crystal, space group, system, method, remark, result
Ga₈NiLa₂, "Cmmm, no. 65", "zinc substitutional on gallium (site 2 of 3), 1 in every 24 substituted", DFT (LDA), -, D(E) averaged from about 0.4 eV below to about 0.4 eV above EF 0.388 states/eV per atom
CrMn₄Se₈, "R3̄m, no. 166", "cadmium substitutional on manganese (site 1 of 2), 1 in every 8 substituted", DFT-r2SCAN, -, D(E) averaged from about 0.4 eV below to about 0.4 eV above EF 0.306 states/eV per atom; electron spin polarization in an energy window around EF 97.05 %; total spin moment per cell 31 μB; highest spin magnetic moment among all atomic sites 4.386 μB
GaCoGe, "Pnma, no. 62", "iron substitutional on cobalt, 1 in every 8 substituted", DFT-r2SCAN, -, D(E) averaged from about 0.4 eV below to about 0.4 eV above EF 0.544 states/eV per atom
Ga₃InBa₂, "Fmmm, no. 69", "neutral indium monovacancy, 24-atom simulation cell", DFT-HSE06, -, D(E) averaged from about 0.4 eV below to about 0.4 eV above EF 0.463 states/eV per atom
PtMn₃, "Pm3̄m, no. 221", "ruthenium substitutional on manganese, 16.7% Ru substitution", OFR2, doubtful, D(E) averaged from about 0.4 eV below to about 0.4 eV above EF 0.913 states/eV per atom; electron spin polarization in an energy window around EF 9.80 %; highest spin magnetic moment among all atomic sites 3.114 μB
A15 V3Au, Pm-3n, -, DFT (LDA), -, D(E) averaged from about 0.4 eV below to about 0.4 eV above EF 1.433 states/eV per atom
Pd₆Ba₂BAs, "C2/m, no. 12", "neutral palladium monovacancy, 30-atom simulation cell", r2SCAN+SOC, -, D(E) averaged from about 0.4 eV below to about 0.4 eV above EF 0.463 states/eV per atom
L12 CuAu₃, -, "chromium substitutional on gold, 8.33% Cr substitution", DFT (LDA), -, D(E) averaged from about 0.4 eV below to about 0.4 eV above EF 0.313 states/eV per atom; electron spin polarization in an energy window around EF 7.76 %; total spin moment per cell 4.098 μB; highest spin magnetic moment among all atomic sites 3.463 μB
Ta₂La₂O₅Se₂, "I4/mmm, no. 139", "neutral tantalum monovacancy, 33-atom simulation cell", DFT-PBEsol, -, D(E) averaged from about 0.4 eV below to about 0.4 eV above EF 0.100 states/eV per atom
Sn₃AlAu₄Sr₂, "P4̄m2, no. 115", "europium substitutional on strontium, 1 in every 6 substituted", mBEEF, -, D(E) averaged from about 0.4 eV below to about 0.4 eV above EF 0.495 states/eV per atom; electron spin polarization in an energy window around EF 26.04 %; total spin moment per cell 7.071 μB; highest spin magnetic moment among all atomic sites 6.701 μB
Al₄Cu₃Mn, "P4/mmm, no. 123", -, TM, -, D(E) averaged from about 0.4 eV below to about 0.4 eV above EF 0.339 states/eV per atom; electron spin polarization in an energy window around EF -17.49 %; highest spin magnetic moment among all atomic sites 2.612 μB
Sc2Ga8Al, P4/mmm, "neutral Al vacancy, 44-atom cell", DFT-r2SCAN, -, D(E) averaged from about 0.4 eV below to about 0.4 eV above EF 0.327 states/eV per atom